Simulation summary

[DD-RSH-CAM] Mg3HgS4 [Pmn2_1, #31], sulfur vacancy defect, site 4b at 0.24 0.34 0.13 (remark: further charges may be stable): transition level ε(2+/0) measured from the VBM = 2.36 eV, transition level ε(2+/0) measured down from the CBM = 1.70 eV
[DFT-r2SCAN] Pd2ZrGa [Fm-3m, #225], (110) facet, outermost layer Pd2ZrGa, subsurface Pd2ZrGa: vertical relaxation of surface palladium (negative towards the centre of the slab) = -0.11 Å, vertical relaxation of surface zirconium (negative towards the centre of the slab) = 0.08 Å, vertical relaxation of surface gallium (negative towards the centre of the slab) = -0.09 Å
[DFT-r2SCAN] Rb2HgO2 [I4/mmm, #139], (101) facet, outermost layer Rb, subsurface O: vertical relaxation of surface rubidium (negative towards the centre of the slab) = -0.12 Å
[r2SCAN+rVV10 with HSE06 band edges] GeSiSe3 [C2/m, #12], arsenic on the germanium site: transition level ε(+/−) measured from the VBM = 0.77 eV, transition level ε(+/−) measured down from the CBM = 0.78 eV
[DFT-r2SCAN] bulk 2H-WSe2, diffusion of the Cl_Se-v_Se complex, q=+1 (remark: this method missed its lab check): migration energy within the (0 0 1) plane = 3.14 eV
[DFT-HSE06] beta-Ga2O3, lithium on the gallium site paired with iron on the gallium site: defect magnetic moment μ in the q = +1 state = 6 Bohr magnetons, defect magnetic moment μ in the q = 0 state = 5 Bohr magnetons, defect magnetic moment μ in the q = -1 state = 4 Bohr magnetons, defect magnetic moment μ in the q = -2 state = 5 Bohr magnetons
[r2SCAN with HSE06 band edges] β-Mg2V2O7, hydrogen interstitial, in the growth that favours it most (remark: further charges may be stable): formation energy for EF in the middle of the band gap = -0.26 eV
[r2SCAN with HSE06 band edges] Y3ScO6 [Ia-3, #206], magnesium on the yttrium site (remark: further charges may be stable): transition level ε(0/−) measured from the VBM = 1.17 eV, transition level ε(0/−) measured down from the CBM = 4.20 eV
[r2SCAN with HSE06 band edges] Dy2OS2 [Pnma, #62], oxygen self-interstitial, in the growth that favours it most (remark: further charges may be stable): formation energy for EF in the middle of the band gap = 1.34 eV
[r2SCAN+U+rVV10] C6H12N2NiO6 [P2_1, #4], (101) facet, outermost layer H (out of CH), subsurface OH3 (out of CONH3), H, half a layer of H, H, CN (out of CONH3), CN, CH, 2 H, C (out of CH) and Ni, from the bulk band edges: IP = 4.6 eV
[DFT-HSE06] AuInS [P2_1/c, #14], chlorine on the sulfur site (remark: further charges may be stable): transition level ε(+/0) measured from the VBM = 1.37 eV, transition level ε(+/0) measured down from the CBM = 0.02 eV
[DFT-r2SCAN] InP, silicon on the indium site paired with carbon on the phosphorus site: lowest total energy found for defects 4.9 Å apart minus that of the nearest pair in the 0 charge state = 0.27 eV
[DFT-HSE06] Sn3F8 [P2_1/c, #14]: calculated Eg (monolayer) = 4.73 eV
[DFT-r2SCAN] GdScO3 [P6_3/mmc, #194], (11-20) facet, outermost layer GdScO3, subsurface GdScO3, from the bulk band edges: EA = 1.5 eV
[DFT-HSE06] LiMg4Ru2H13 [P63/mmc], (10-11) surface, ending in MgH over MgH3, from the bulk band edges: IP = 6.4 eV
[r2SCAN with HSE06 band edges] K5Y2Si4O13F [P2_1/m, #11], barium on the potassium site, site 2e at 0.3 0.25 0.49, in the growth that favours it most (remark: further charges may be stable): formation energy (charge +1, Fermi level at VBM) = -3.66 eV, formation energy (charge -1, Fermi level at VBM) = 8.94 eV